Simulation summary

[PBEsol on HSE06 geometries] wurtzite GaN, (Ca_Ga–In_Ga) defect complex, charge 0, spin 1/2, about C1 symmetry, nucleus: N with 3 Ga at 1.95 to 1.98 Å and 1 Ca at 2.26 Å, with the most spin: ¹⁴N isotropic hyperfine coupling constant = 13.0 MHz, axial part b of the ¹⁴N hyperfine interaction (A∥ = a_iso + 2b) = 18.3 MHz, e²Qq/h (¹⁴N) = 0.41 MHz, integrated spin magnetization in the atom's Voronoi volume = 0.396 electrons
[PBEsol on HSE06 geometries] wurtzite AlN (P63mc), Li on Al's site, charge +1, spin 3/2, about C3v symmetry, nucleus: N with 3 Al at 1.87 Å and 1 Li at 2.01 Å, 3.28 Å from the atom with the most spin: ¹⁴N isotropic hyperfine coupling constant = 3.50 MHz, axial part b of the ¹⁴N hyperfine interaction (A∥ = a_iso + 2b) = 3.71 MHz, e²Qq/h (¹⁴N) = 1.54 MHz, integrated spin magnetization in the atom's Voronoi volume = 0.297 electrons